DFT results

bare Cu(111), tetrakis(tert-butoxo)hafnium adsorbed on a full inhibitor layer of butanethiol (bound by BuSH → C4H9S* + ½ H2; 6.1 per nm²), less one molecule per cell,, 1.48 nm² cell, gas at 10 Pa
functional: transition-state theory on r²SCAN+rVV10
remark: not checked against measurements; with estimated vibrations
lg θeq for molecular adsorption at 250 °C, with no reactions considered: -9.4

hydroxylated α-cristobalite SiO2(101) surface with a single-silanol density of 4.9 OH/nm², etch step (*O)3SiF + HF(g) → (*O)2SiF2 + *OH (HF breaking the Si-O back bond, with a neighbouring group of the surface as the proton's relay), in-plane supercell area: 1.63 nm2
functional: transition-state theory on ωB97M-V//r²SCAN+rVV10 with a CCSD(T) cluster correction
remark: r2SCAN+rVV10 missed its lab check on barriers
log10 of the rate per vacant site in s⁻¹ for barrier crossing from the gas phase, 1 Torr and 25 °C: -23.6
log10 of the rate per vacant site in s⁻¹ for barrier crossing from the gas phase, 1 Torr and 250 °C: -12.9
log10 of the rate per vacant site in s⁻¹ for barrier crossing from the gas phase, 1 Torr and 600 °C: -7.1
log10 of the surface reaction rate constant in s⁻¹ at 25 °C, from the adsorbed state: -22.5
log10 of the surface reaction rate constant in s⁻¹ at 250 °C, from the adsorbed state: -7.9
log10 of the surface reaction rate constant in s⁻¹ at 600 °C, from the adsorbed state: -0.2

L12 Pt3Zn, r2SCAN-relaxed structure
functional: PBEsol
average Fermi velocity: 5.67 ×10⁵ m/s

dissociative electron capture by gaseous RuCl2Br2 to give RuClBr2 + Cl⁻
functional: CCSD(T)//ωB97X-D3(BJ)
remark: not checked against measurements; some of this molecule's thresholds have a large triples correction
thermodynamic threshold (T = 0 K): -1.07 eV